DFT results

Within PBEsol, AgPdRb₂F₆ [Fm3̄m] is found to have a formation energy from the elements of -1.88 eV atom⁻¹.
LuLa₃O₆ [P3m1] was studied in PBE, where its formation energy from the elements equals -3.45 eV atom⁻¹.